## ferroelectric o-phase (Pca21) ZrO2 (001) layer between two grounded Ti-terminated TiN (111) contacts, 8 cation planes thick, rock-salt TiN strained to fit the film, abrupt single-domain model, polarization counted from cubic fluorite, with 1/2 O removed for each outermost cation at its top interface
RPBE on r²SCAN+rVV10 geometries results
remark: not checked against measurements; a band edge is near the Fermi level in r2SCAN+rVV10, so carriers may spill into the film; electrons in the film probably pin an interface's barrier; such voltages were far off in lab checks, mostly with the wrong sign
(φn^top − φn^bottom)/e at zero displacement field: -0.21 V

## slab of Pca2_1 Hf0.5Zr0.5O2(001) in contact on both sides with the Si face of short-circuited CoSi2(001) electrodes, 8 cation planes thick, ordered alloy, fluorite-type CoSi2 strained to fit the film, abrupt single-domain model, polarization counted from cubic fluorite, with 1/2 O added for each outermost cation at its top interface
r²SCAN+rVV10 results
remark: not checked against measurements; the electrode is strained by up to 5.1%; such voltages were far off in lab checks, mostly with the wrong sign
(φn^top − φn^bottom)/e at zero displacement field: 0.27 V

## wurtzite Al0.67Sc0.33N(0001) thin-film capacitor with its top and bottom Mo(110) electrodes shorted together, 8 cation planes thick, ordered alloy with zigzag chains of the rarer cation, bcc Mo strained to fit the film, abrupt single-domain model, with Ta in place of the metal of the electrode's first plane at its top interface
RPBE on r²SCAN+rVV10 geometries results
remark: not checked against measurements; such voltages were far off in lab checks, mostly with the wrong sign
(φn^top − φn^bottom)/e at zero displacement field: -0.14 V

## short-circuited Mo(110)/HfO2(001)/Mo(110) capacitor with a polar Pca2_1 film, 8 cation planes thick, bcc Mo strained to fit the film, abrupt single-domain model, polarization counted from cubic fluorite, with 1/2 O added for each outermost cation at its top interface
RPBE on r²SCAN+rVV10 geometries results
remark: not checked against measurements; such voltages were far off in lab checks, mostly with the wrong sign
(φn^top − φn^bottom)/e at zero displacement field: -0.35 V